Calculated properties

At the r2SCAN+rVV10 level, one Kr atom in glassy ZrSiO$_{4}$ (at the TS, bottleneck of one cell, d(center–nearest atom) = 1.65 Å in the unperturbed host, guest–host d$_{min}$ = 2.58 Å for Kr···O) (remark: a learned potential made the glass; bonds of the glass change; what the saddle joins is unconfirmed) shows a net atomic charge on Kr (Bader) of 0.04 e, a greatest distance moved by any atom of the glass of 1.85 Å, a glass strain energy of 2.87 eV and a residual strain energy after gas removal of 1.61 eV.